Computed values

A surface Ni atom (bonded to 4 Si, and to Cl of the adsorbate; 0.1 Å above the adsorbate-free surface's top heavy atom) beside intact adsorbed WCl5 on bare NiSi (010) substrate (Pnma axes, b < a, c) (surface concentration Γ = 0.89 nm⁻²) was studied in PBEsol ΔSCF on r²SCAN+rVV10 geometries (remark: its lab check passed, but had no case like this; the thin slab distorts; the surface is metastable, as it has a lower form; its calibration, in a metal, may not carry over; at best metastable, as a reacted form is lower), where its Ni 2p3/2 binding energy (referenced to the Fermi level, calibrated to one measured line) equals 852.81 eV.
A surface Ni atom (bonded to H and 9 Ni; level with the adsorbate-free surface's top heavy atom; one of 4 alike) beside the adsorbed product of the step H2 → H* + H* (H2 dissociates at a bond to H) on bare Ni(111) surface (surface concentration Γ = 1.20 nm⁻²) was studied in r²SCAN ΔSCF on r²SCAN+rVV10 geometries (remark: its calibration, in a metal, may not carry over; the product may have lower forms; about the mean of a spin-split line), where its Ni 2p3/2 binding energy (referenced to the Fermi level, calibrated to one measured line) equals 851.93 eV.